Simulation summary

A Ga atom (bonded to 5 O; 4.00 Å from the defect) at an O vacancy (charge +2; the missing O was bonded to 3 Ga; nearest metals Ga at 1.9 Å, Ga at 2.2 Å, Ga at 2.9 Å, Ga at 3.0 Å and Ga at 3.2 Å) in Ga2O3 (amorphous) was studied in HSE06 on r2SCAN geometries (remark: such values missed their lab check; a learned potential made the glass; includes a lasting rearrangement of the glass), where its quadrupole interaction constant C_Q of the ⁷¹Ga nucleus equals 8.5 MHz.
The reaction Sb2(g) → Sb2* (adsorption of a growth species) on clean AlAs(110) slab (simulation cell of area 1.36 nm²) was studied in r2SCAN+rVV10 (remark: its k-points omit Γ, so the gap may be too wide), where its HOMO energy of the slab before adsorption vs. vacuum equals -5.81 eV, its LUS of the slab before adsorption vs. E_vac equals -3.96 eV, its E_HOMO (vs. vacuum) of the slab with the adsorbed molecule equals -5.35 eV and its lowest unoccupied level of the slab with the molecule adsorbed, relative to vacuum equals -3.83 eV.
Within r2SCAN + T-matrix and Boltzmann transport, Mn at an interstitial site in 3C-silicon carbide ([defect] = 1×10²⁰ cm⁻³, q = +1, ignoring scattering from mobile carriers) (remark: this method missed its lab check on dopants that give free carriers; the defect's scattering is probably a little low; may not be converged in the phonon mesh) is found to have a κL reduction at room temperature of 49 % and an additional thermal resistivity at room temperature of 1.9 m K/kW.
Within r2SCAN meta-GGA, interstitial O at the Σ9 (221)[1-10] symmetric tilt grain boundary in diamond-cubic Si (charge state 0, one solute atom per 1.33 nm²) (remark: not checked against measurements) is found to have a segregation energy from interstitial solution in bulk silicon to the energetically most favourable site (negative if bound) of -0.51 eV.
Within r2SCAN on r2SCAN+rVV10 geometries, a C atom (in a molecule with no bond to the surface; bonded to 2 H, N and C; one of 3 alike) of intact adsorbed NEt3 on bare Cu(111) slab (coverage = 1.14/nm2) (remark: a charge-transfer final state, so the main line may lie higher) is found to have a net Bader charge of the core-ionized carbon atom, core-hole charge included of -0.76 e and a gain in QTAIM electron population of the adsorbate due to the core hole (exaggerates the charge transfer) of 0.45.
A Ga atom (bonded to 4 O; 3.93 Å from the defect) at an O vacancy holding one H (charge +1; as H on metal; the missing O was bonded to 2 Ga and 2 Zn; nearest metals Zn at 1.9 Å, Ga at 1.9 Å, Zn at 2.4 Å, Ga at 2.4 Å and Zn at 3.4 Å) in amorphous gallium zinc oxide with an atomic Ga:Zn ratio of 2:1 was studied in HSE06 on r2SCAN geometries (remark: such values missed their lab check; a learned potential made the glass; the sign means little, as η is near 1), where its quadrupole interaction constant C_Q of the ⁷¹Ga nucleus equals 13.9 MHz.
the aqueous cleavage of the Si-O bond of Si(OSiH3)F2-OSiH3 (a cluster model of SiO2) by F⁻ (2 further explicit waters, etchant at 1 mol/L, a second alternative to the lowest path found, associative path) was studied in PBE0-D3(BJ)/SMD//B3LYP-D4 (remark: this method missed its lab check; rough, as a constrained structure stands in for a saddle), where its activation free energy at 25 °C (largest rise from the reactants or any earlier minimum) equals 62.5 kJ mol⁻¹.
Within B3LYP-D4/C-PCM, the first transition state in the aqueous cleavage of the Zr-N bond of ZrF3-NHZr(OH)3 (a cluster model of the oxidised surface of a nitride of Zr) by H2O2 (keeping its O-O bond) (3 further explicit waters, etchant at 1 mol/L, a path on which the metal first binds the new group; at this point: Zr-O forms) is found to have an imaginary frequency magnitude of 116 cm-1 and a bond angle between the attacking and departing groups of 70 deg.